Computed values

compound & space group & case & theory & remark & result \\
\hline
the gas-phase reaction Li(dmp) → Li + dmp & - & dmp: 3-dimethylaminopropyl & PBE0-D3(BJ) & not checked against measurements & enthalpy of bond dissociation at 298 K 222.5 kJ/mol; ΔrS(298 K, 1 bar) 139 J/(mol K) \\
bare monoclinic WO3(001) & - & ordered monolayer of the phosphonic acid C2H7O3P (R-PO(OH)2 → RPO3H* + H*, R = ethyl, H* on a surface anion), 3.69 molecules per nm², 2 per cell & rev-vdW-DF2 & not checked against measurements; protons moved, so the layer isn't quite the equation's product & reaction energy per molecule relative to the uncoated surface and gas-phase molecules (negative = favorable) -2.10 eV; area-normalized reaction energy with respect to the uncoated substrate and the vapor (negative values favorable) -7.8 eV/nm² \\
(111) surface of iridium with 25% of its fcc hollows occupied by oxygen in a 2×2 superstructure & - & surface Ir atom (bonded to 9 Ir, and to Ta of the adsorbate; 1.2 Å below the adsorbate-free surface's top heavy atom) beside reacted TaCl5 (split into Cl4Ta (on Ir and O) and Cl (on Ir)), coverage 0.98 per nm² & RPBE ΔSCF on r2SCAN+rVV10 geometries & its lab check passed, but had no case like this; other products may be lower & binding energy Eb of the iridium 4f7/2 level with respect to the Fermi energy after calibration to one experimental line 60.49 eV; ΔEB(Ir 4f7/2) relative to the substrate line -0.32 eV \\
reaction SiBr4* → SiBr3* + Br* on Si-terminated ZrSi2(021) (axes c < a < b) & - & - & harmonic transition-state theory on r2SCAN+rVV10//rev-vdW-DF2 & the same calculation in rev-vdW-DF2 missed its lab check on barriers & log10 of the forward rate coefficient in s⁻¹ at 200 °C 10.2; log10 of the forward rate coefficient in s⁻¹ at 300 °C 10.7; log10 of the forward rate coefficient in s⁻¹ at 400 °C 11.0; log10 of the reverse rate constant in s⁻¹ at 300 °C, per site at unit coverages -7.2; log10 of the probability of reaction per surface impingement from the gas at 300 °C -1.9 \\
Co & P63/mmc & in compression along [10-10], other stresses relaxed & r2SCAN meta-GGA & - & compressive true stress σ_true at 0.8% compressive strain 1.40 GPa; compressive true stress σ_true at 1.4% compressive strain 2.50 GPa; compressive true stress σ_true at 1.7% compressive strain 3.04 GPa; compressive true stress σ_true at 2% compressive strain 3.60 GPa; compressive true stress σ_true at 2.5% compressive strain 4.33 GPa; compressive true stress σ_true at 3% compressive strain 4.69 GPa \\
gas-phase dissociation NbMe4⁺ → NbMe3 + CH3⁺ & - & - & ωB97M-V//ωB97X-D3(BJ) & not checked against measurements & fragmentation energy at 0 K 6.43 eV \\
monoclinic HfO2 & P2_1/c, monoclinic & native Hf interstitial (Hf(i)), charge 0, atom: O with 4 Hf at 2.10 to 2.19 Å, 2.1 Å from the defect & r2SCAN meta-GGA & - & net Bader charge on O in the ground state -1.33 e; Bader charge difference Δq of O (defective minus pristine crystal) -0.04 e \\
GaP & - & substitutional Sb impurity at the P site (Sb(P)), neutral & r2SCAN meta-GGA & - & Sb off-site displacement Δr 0.00 Å \\